Calculated properties

SrCu2Ga (space group R-3m, #166) by r²SCAN -> formation energy per atom -0.28 eV/atom
WRh2 (space group Immm, #71) by r²SCAN -> formation energy per atom -0.18 eV/atom
Cu2CoI4 (space group I-42m, #121) by MACE-MPA-0 (machine-learned potential) -> formation energy per atom -0.25 eV/atom
Ti4PtPd (space group P4/mmm, #123) by PET-OMat-S (machine-learned potential) -> formation energy per atom -0.58 eV/atom
ZnAlB4 (space group Immm, #71) by SevenNet-l3i5 (machine-learned potential) -> formation energy per atom 0.12 eV/atom
AlRhF6 (space group R-3) by r²SCAN -> formation energy per atom -2.82 eV/atom
B2Cl3I3 (space group P-6) by r²SCAN+D3(BJ) -> formation energy per atom -0.74 eV/atom
Na2PtIBr5 (space group P1) by HSE06+D3(BJ) -> formation energy per atom -1.15 eV/atom
Ca2ScWO6 (space group C2/m, #12) by BEEF-vdW -> formation energy per atom -2.93 eV/atom
YGdAl4 (space group F-43m, #216) by GGA-PBEsol -> formation energy per atom -0.55 eV/atom
K2CdSiSe4 (space group I-4) by GGA-PBEsol -> formation energy per atom -0.84 eV/atom
Sc4P3Se (space group Pm-3m) by PET-OMAD-S (machine-learned potential) -> formation energy per atom -1.63 eV/atom
InAl2NSb2 (space group Cm, #8) by r²SCAN -> formation energy per atom -0.29 eV/atom
Ag3Al (space group R-3m, #166) by MACE-MPA-0 (machine-learned potential) -> formation energy per atom -0.03 eV/atom
K3CdH5 (space group I4/mcm, #140) by MACE-MPA-0 (machine-learned potential) -> formation energy per atom -0.23 eV/atom
PdPtGe2 (space group Pmn21, #31) by rev-vdW-DF2 (remark: doubtful: it includes the strain energy of another functional's geometry) -> formation energy per atom -0.46 eV/atom
In2Al3As3Sb2 (space group R3m, #160) by GGA-PBEsol -> formation energy per atom -0.18 eV/atom
SrYAgSeTe2 (space group Cmcm) by r²SCAN+D3(BJ)-ATM -> formation energy per atom -1.55 eV/atom
Rb2AgBr3Cl (space group Amm2) by MS-B86bl (remark: doubtful: it includes the strain energy of another functional's geometry) -> formation energy per atom -1.16 eV/atom
NaAgAl2S2Te2 (space group C2, #5) by r²SCAN -> formation energy per atom -0.88 eV/atom
IrAg2CuAl4 (space group P3m1) by HSE -> formation energy per atom -0.33 eV/atom
BaInFeF6 (space group P3m1) by HSE -> formation energy per atom -2.90 eV/atom
CsAuC2 (space group P4/mmm, #123) by r²SCAN -> formation energy per atom 0.05 eV/atom
NaCu2VSe4 (space group P-42m) by HSE -> formation energy per atom -0.75 eV/atom